Calculated properties

Crystal; Space group; Method; Bulk modulus B0 [GPa]
CaYMg6; P4/mmm; r²SCAN; 37